Simulation summary

SnZn3PN5 in P2_1 | r2SCAN+rVV10 | B0 177 GPa
Ba2Th3Sn3C in P63/mcm | r2SCAN meta-GGA | B0 49 GPa